Simulation summary

r2SCAN run on Sc2TiInC (P4/mmm) (remark: metallic, and in good metals electrons carry most of the heat) finished: Pugh's ratio B/G = 1.24, speed of sound (longitudinal) = 6.96 km s⁻¹, vt = 4.34 km s⁻¹, vm = 4.78 km s⁻¹, Debye temp. = 549 K, lower limit of lattice thermal conductivity = 1.3 W m⁻¹ K⁻¹
r2SCAN run on La7In3 (Immm) (remark: metallic, and in good metals electrons carry most of the heat) finished: Pugh's ratio B/G = 2.17, speed of sound (longitudinal) = 3.18 km s⁻¹, vt = 1.70 km s⁻¹, vm = 1.90 km s⁻¹, Debye temp. = 177 K, lower limit of lattice thermal conductivity = 0.36 W m⁻¹ K⁻¹
r2SCAN run on SrRuAl11 (C2/m) (remark: metallic, and in good metals electrons carry most of the heat) finished: Pugh's ratio B/G = 1.77, speed of sound (longitudinal) = 6.56 km s⁻¹, vt = 3.72 km s⁻¹, vm = 4.14 km s⁻¹, Debye temp. = 477 K, lower limit of lattice thermal conductivity = 1.2 W m⁻¹ K⁻¹
r2SCAN+rVV10 run on SrGaAlSe4 (P4/nbm) finished: Pugh's ratio B/G = 1.59, speed of sound (longitudinal) = 3.85 km s⁻¹, vt = 2.25 km s⁻¹, vm = 2.50 km s⁻¹, Debye temp. = 249 K, lower limit of lattice thermal conductivity = 0.52 W m⁻¹ K⁻¹
r2SCAN run on TiPd4Au2 (C2/m) (remark: metallic, and in good metals electrons carry most of the heat) finished: Pugh's ratio B/G = 3.54, speed of sound (longitudinal) = 4.30 km s⁻¹, vt = 1.95 km s⁻¹, vm = 2.19 km s⁻¹, Debye temp. = 261 K, lower limit of lattice thermal conductivity = 0.73 W m⁻¹ K⁻¹
r2SCAN run on Ti4GeSe8 (R-3m) (remark: metallic, and in good metals electrons carry most of the heat) finished: Pugh's ratio B/G = 1.30, speed of sound (longitudinal) = 4.12 km s⁻¹, vt = 2.54 km s⁻¹, vm = 2.80 km s⁻¹, Debye temp. = 294 K, lower limit of lattice thermal conductivity = 0.64 W m⁻¹ K⁻¹
r2SCAN run on LaMgAuIn (F-43m, no. 216) (remark: metallic, and in good metals electrons carry most of the heat) finished: Pugh's ratio B/G = 4.75, speed of sound (longitudinal) = 3.20 km s⁻¹, vt = 1.30 km s⁻¹, vm = 1.47 km s⁻¹, Debye temp. = 150 K, lower limit of lattice thermal conductivity = 0.38 W m⁻¹ K⁻¹
r2SCAN run on ZrCuSi (I4/mmm) (remark: metallic, and in good metals electrons carry most of the heat) finished: Pugh's ratio B/G = 1.53, speed of sound (longitudinal) = 6.60 km s⁻¹, vt = 3.90 km s⁻¹, vm = 4.32 km s⁻¹, Debye temp. = 515 K, lower limit of lattice thermal conductivity = 1.3 W m⁻¹ K⁻¹
r2SCAN+rVV10 run on InSeF (C2/m, no. 12) finished: Pugh's ratio B/G = 2.58, speed of sound (longitudinal) = 2.86 km s⁻¹, vt = 1.45 km s⁻¹, vm = 1.62 km s⁻¹, Debye temp. = 175 K, lower limit of lattice thermal conductivity = 0.42 W m⁻¹ K⁻¹
r2SCAN run on ZrTi₂V (P4/mmm, no. 123) (remark: metallic, and in good metals electrons carry most of the heat) finished: Pugh's ratio B/G = 2.18, speed of sound (longitudinal) = 5.63 km s⁻¹, vt = 3.00 km s⁻¹, vm = 3.35 km s⁻¹, Debye temp. = 379 K, lower limit of lattice thermal conductivity = 0.93 W m⁻¹ K⁻¹
r2SCAN run on double perovskite Ba₂CaMoO₆ finished: Pugh's ratio B/G = 1.80, speed of sound (longitudinal) = 6.14 km s⁻¹, vt = 3.47 km s⁻¹, vm = 3.86 km s⁻¹, Debye temp. = 468 K, lower limit of lattice thermal conductivity = 1.2 W m⁻¹ K⁻¹
r2SCAN+rVV10 run on InSe₂ (C2/m, no. 12) finished: Pugh's ratio B/G = 2.29, speed of sound (longitudinal) = 3.04 km s⁻¹, vt = 1.60 km s⁻¹, vm = 1.79 km s⁻¹, Debye temp. = 179 K, lower limit of lattice thermal conductivity = 0.39 W m⁻¹ K⁻¹